Computed values

## unsaturated bond on a Ge atom bonded to three O atoms, close to the interface of GeO<sub>2</sub> on Ge(110), 2.0 Å into the amorphous GeO2 from interface 2, total charge 0, reaction: Ge• + H2 → Ge-H + H
HISS results
remark: one path at one site in one model; not checked against measurements
E<sub>a</sub>,fwd: 1.03 eV
backward barrier: 0.09 eV
energy of reaction (final minus initial state): 0.94 eV